First-principles data

Within r2SCAN ΔSCF on r2SCAN+rVV10 geometries, a surface Ta atom (bonded to 5 N and H, and to C of the adsorbate; 0.7 Å below the adsorbate-free surface's top heavy atom) beside intact adsorbed SiMe3(NHSiMe3) on TaN(100) (cubic, clean, distorted) (θ = 0.65 nm⁻²) (remark: its lab check passed, but had no case like this; the thin slab distorts; the surface is metastable, as it has a lower form; the slab is probably too thin, so it may be 0.4 eV off; at best metastable, as a reacted form is lower) is found to have a Ta 4f7/2 binding energy shift relative to the substrate peak of -0.17 eV, an initial-state Ta 4f7/2 chemical shift referenced to the substrate signal of -0.26 eV and a Ta 4f7/2 final-state shift vs. the substrate line of 0.09 eV.